First-principles data

We ran HSE06@PBE on orthorhombic calcium magnesium fluoride Ca₃MgF₈ (space group Cmmm) (biaxially strained by -3% in the (010) plane) and found that its computed band gap is 8.78 eV.
We ran WC on tetragonal ruthenium cobalt silicide Ru₂Co₃Si₁₀ (space group I4/mmm) and found that its computed band gap is 0.00 eV.
When a nanosheet of GeS (germanium monosulfide) (-1.2% in-plane biaxial strain) is calculated with PBE, the computed band gap is 1.63 eV.
When a nanosheet of CrNiS₂Br₂ is calculated with AM05, the computed band gap is 0.00 eV.
When monoclinic Nb₂TaAsP₂ (space group Cm) is calculated with PBEsol, the computed band gap is 0.00 eV.
We ran PBE on tetragonal Fe₅Co₂Pd₃ intermetallic (space group P4/mmm) and found that its computed band gap is 0.00 eV.
We ran LDA on Mo2SSeTe2 (space group Cm) and found that its computed band gap is 0.49 eV.
We ran HSE06@PBE on hexagonal sodium lithium barium arsenide NaLiBa₂As₂ (space group P6̄2m) (biaxially strained by +3% in the (101̄0) plane) and found that its computed band gap is 1.46 eV.
When rhombohedral indium aluminum oxide InAlO₃ (space group R3̄) is calculated with HSE06@PBE, the computed band gap is 3.96 eV.
We ran LDA on Li2PbPBi (space group P4mm) and found that its computed band gap is 0.00 eV.
When monoclinic Sn₂MgGeO₄ (space group Cm) is calculated with LDA, the computed band gap is 1.09 eV.
We ran GW (G0W0 from PBE) on rhombohedral barium titanate (space group R3m) and found that its computed band gap is 4.29 eV. When BaTiO3 (perovskite) is measured, the band gap is 3.4 eV (thermal gap (electron-hole ionisation enthalpy), extrapolated to 0 K).
When trigonal Zn₃CdS₃Se (space group P3m1) (fixed MgZn₃S₃Se cell) is calculated with HSEsol, the computed band gap is 2.64 eV.
We ran HSEsol on trigonal tellurium (uniaxial strain ∥ [0001]: +2.4%) and found that its computed band gap is 0.37 eV. In the lab, unstrained Te (hexagonal, P3121) shows a band gap of 0.33 eV.
When hexagonal tungsten molybdenum nitride W₅MoN₆ (space group P6̄m2) (at 10 gigapascals) is calculated with RPBE, the computed band gap is 0.00 eV.
When K2Sn2AsSb (space group P3m1) (+1% uniaxial strain along [1-100]) is calculated with HSE06 (remark: doubtful: the step to a band edge, which was taken from another method's bands, may not hold here), the computed band gap is 0.37 eV.